Calculated properties

Na4AgI5 (R-3m), (11-20) surface, 6.7 Å film
functional: r²SCAN
EA: 2.4 eV

Sc5PS4 (Immm), (010) surface, 10.3 Å film
functional: HISS
remark: doubtful: it includes the strain energy of another functional's geometry
E_surf: 0.7 J/m^2

rhodium boride Rh2B (Pnnm), (001) surface, t_film = 6.3 Å
functional: PET-MAD-S 1.6 (machine-learned potential)
E_surf: 2.7 J/m^2

InSbTe2 (R3m), (11-20) surface, 10.7 Å film
functional: vdW-DF-cx
remark: doubtful: it includes the strain energy of another functional's geometry
E_surf: 0.4 J/m^2

Mg5GaSn (P4/mmm), Zn substituting for Ga, 1 in 8
functional: r²SCAN
a-axis length: 4.643 Å
unit-cell parameter c: 7.143 Å
mean dopant–neighbour distance over the 8 closest atoms: 2.739 Å
relative change in volume per atom: -0.153 %

intermetallic FePd2Cu (P4/mmm), O_i×, 32-atom host supercell, chemical potentials taken from the elemental phases
functional: HSE
remark: doubtful: it includes the strain energy of another functional's geometry
E_form: 1.2 eV

intermetallic MgTiCu4 (F-43m), Zr_Ti, 1/4 substitution
functional: GGA-PBEsol
ΔE_sub: -0.5 eV

yttrium scandium aluminum nitride Y3Sc2Al2N7 (C2/m), O_N (next to 3 Al and 3 Y), 1/21 substitution
functional: MS-B86bl
remark: doubtful: it includes the strain energy of another functional's geometry
ΔE_sub: -2.9 eV

Zn6Se5Te (P31m)
functional: HSE
computed energy gap: 2.2 eV

In7AsSb6 (I-4m2)
functional: HSE
computed occupied-unoccupied gap: 0.182 eV

beta-Mn3Al9Si, Cr_Mn, 1/6 substitution
functional: LDA
remark: doubtful: it includes the strain energy of another functional's geometry
ΔE_sub: 0.4 eV

Sr2AgCu3Sb4 (C222), Ba substituting for Sr, 1 in 6
functional: GGA-PBEsol
ΔE_sub: -0.2 eV